DFT results

Within r2SCAN, an O atom (bonded to 3 In and 1 Zn; 2.64 Å from the defect) at interstitial H (charge -1; as H on metal; nearest metals In at 1.9 Å, In at 2.2 Å, In at 2.5 Å, In at 2.6 Å and Zn at 3.2 Å) in amorphous oxide with a metal composition of In:Ga:Zn = 4:1:1 (remark: such values missed their lab check; a learned potential made the glass; usually not the lowest form at this charge; includes a lasting rearrangement of the glass) is found to have a ¹⁷O NMR quadrupolar coupling parameter C_Q of 3.24 MHz and a quadrupolar asymmetry parameter ηQ of 0.15.

gaseous WF3Cl2 (name: dichlorotrifluorotungsten) was studied in ωB97X-D3(BJ), where its minimum Hirshfeld atomic spin population ρs(F) equals 0.01, its highest F Hirshfeld spin population equals 0.08, its minimum Hirshfeld atomic spin population ρs(Cl) equals 0.08 and its highest Cl Hirshfeld spin population equals 0.09.